Simulation summary

| compound | symmetry | case | functional | result |
|---|---|---|---|---|
| BaIrSbO6 | P312, no. 149 | - | mBEEF | largest atomic spin magnetic moment 1.144 Bohr magnetons |
| YGa3 | C2/m | - | r2SCAN meta-GGA | D(E) averaged from about 0.4 eV below to about 0.4 eV above EF 0.305 states/eV per atom |
| MgGa2Te4 | R-3m, no. 166 | I substituting for Te (3-fold site), 25% I substitution | vdW-DF2 | computed width of the largest electronic gap close to EF 0.424 eV; computed energy separation between the highest filled and lowest empty states 0.000 eV |
| Pt7Al | Fm-3m, no. 225 | Ga substituting for Al, site fraction 1/4 | BEEF-vdW | D(E) averaged from about 0.4 eV below to about 0.4 eV above EF 1.054 states/eV per atom |